PET-OMAD-S+D3(BJ) (machine-learned potential) gives BeCdHg2Te4 [P-42m, No. 111] an atomic volume of 29.7 Å³/atom.

PBEsol gives Al2SbAs [P-4m2, No. 115] ((3,3) superlattice) a formation energy of -0.25 eV/atom.

HSE06 gives ScPdCuSn [F-43m, No. 216] a calculated Eg of 0.00 eV.

PET-MAD-S 1.6 (machine-learned potential) predicts that HfNb2VC4 [P4/mmm] has a formation energy of -0.71 eV/atom.

RS-DDH gives RbInF2Cl2 [P4/mmm, No. 123] (in the unit cell of CsInF2Cl2) a threshold energy for strong absorption (10 per micrometer) of 7.611 eV, a reflectance R at λ = 589 nm of 3.945 %, a refractive index n (λ = 589 nm) of 1.496, a k at 589 nm of 0.000, a refractive index n (λ = 193 nm) of 1.642 and a k at 193 nm of 0.000.

vdW-DF-C09 gives MgZn3S3Se [Cm, No. 8] a formation energy of -1.05 eV/atom.

r²SCAN+D3(BJ) predicts that Cs2KLaI6 [Fm-3m] has an average high-frequency dielectric constant of 3.026, a polarization-averaged long-wavelength refractive index of 1.740 and a signed birefringence (nε − nω) of 0.000.

rVV10+SOC predicts that ReSeTe [P3m1] has a mean density of states in a window of roughly ±0.2 eV centred on EF of 0.784 states/eV per atom.